Computed values

crystal, system, method, minimum interatomic distance between F of the adsorbed molecule and Ti of the substrate surface [Å], elevation of the precursor's Mo above the highest non-hydrogen atom of the undisturbed layer [Å], net QTAIM (Bader) charge of the adsorbed species [e]
clean TiN(100) surface, "MoF6 adsorbed on a full inhibitor layer of acetylacetone (enol) (bound by Hacac → C5H7O2* + ½ H2; 3.4 per nm²), less one molecule per cell,, cell footprint 1.78 nm²", r2SCAN+rVV10, 1.96, -1.0, -1.65